DFT results

With r2SCAN, we obtain for Sr3CaTiO6 (strontium calcium titanium oxide) (R-3c, No. 167) a magnetic moment of 0.00 μB/atom.

With r2SCAN, we obtain for intermetallic LaPd2 (Fd-3m, No. 227) a magnetic moment of 0.00 μB/atom.

With PBE, we obtain for CsCl-type LaCd (Pm-3m) a magnetic moment of 0.10 μB/atom.

Calculations on intermetallic ThPa9 (P4/nmm, No. 129) with r2SCAN yield a magnetic moment of 0.00 μB/atom.